- Si4O5N2/Si(001) interface with a nearby oxygen vacancy, d = 3.4 Å from interface 2 into a-Si4O5N2, local coordination 2 × Si: HSE06 (remark: one site in one model; one charge is only metastable; this method missed its lab check) transition level above valence band of amorphous Si4O5N2 (+1/0) 1.13 eV, transition level below conduction band of amorphous Si4O5N2 (+1/0) 4.87 eV